rev-vdW-DF2 run on MgSn₂O₃ (Pmmn), atomically thin sheet, 2-layer slab finished: electron affinity = 3.01 eV
PBEsol run on ScFe₈Al₃ (P3m1), neutral scandium on the aluminum site (Sc(Al)) (next to 3 Al, 12 Fe and 1 Sc), calculated in a cell of 36 atoms finished: density of states within about 0.4 eV of the Fermi level = 1.062 states/eV per atom, spin polarisation near the Fermi level = -0.73 %, net spin moment of the cell = 23.36 μB, largest spin moment on one atom = 1.349 μB
PBEsol run on Ta₄InC₂P (P6̄m2), neutral phosphorus on the carbon site (P(C)), calculated in a cell of 32 atoms finished: density of states within about 0.4 eV of the Fermi level = 0.375 states/eV per atom
HSE06 run on (001) K₃WS₄ surface (I4̄3m), t_film = 15.2 Å (remark: doubtful: it includes the strain energy of another functional's geometry) finished: surface energy = 0.21 J/m²
r2SCAN+D3(BJ)+SOC run on ScHfN2 (P4/mmm) (remark: doubtful: it includes the strain energy of another functional's geometry) finished: formation energy = -2.20 eV per atom
PBEsol run on Hf₂NbGe (P4/mmm) finished: volume = 18.4 Å³ per atom
AM05 run on Nb6PtAg (Pm-3), Ni substituting for Pt, 1 in 4 (remark: doubtful: it includes the strain energy of another functional's geometry) finished: substitution energy = 1.55 eV
HSE06 run on YPt₂In, (010) thin film, ≈9-Å-thick layer with the outermost In substituted by Cd, indices in the ordered crystal's lattice basis finished: density of states within about 0.2 eV of the Fermi level = 0.429 states/eV per atom